Task: estimate the r²SCAN+rVV10 result for a slab model of the orthorhombic Pca21 Hf0.5Zr0.5O2 (010) surface (free-standing, 8 cation layers) (polar axis c, Hf and Zr in alternate planes, in-plane lattice relaxed, with areas as cut, bare) (remark: not checked against measurements).
Answer: mean bond length of surface oxygen with 2 cation neighbours 1.98 angstrom, mean Bader charge of 2-coordinate oxygen at the surface -1.22 e, mean bond length of surface oxygen with 4 cation neighbours 2.22 angstrom and mean Bader charge of 4-coordinate oxygen at the surface -1.37 e

Task: estimate the r²SCAN+rVV10 result for a free-standing (101) film of 8 cation layers cut from polar orthorhombic (Pca21) HfO2 (polar axis c, with 1 × (O replaced by N on the positive face and O replaced by F on the negative face) per 36 Å² cell) (remark: not checked against measurements).
Answer: mean bond distance from O to its 2 nearest-neighbor cations at the surface the polarization points toward 2.01 angstrom, mean Bader partial charge on oxygen atoms bridging 2 cations at the face toward which the polarization points -1.29 e, mean bond distance from O to its 3 nearest-neighbor cations at the surface the polarization points toward 2.12 angstrom and mean Bader partial charge on oxygen atoms bridging 3 cations at the face toward which the polarization points -1.33 e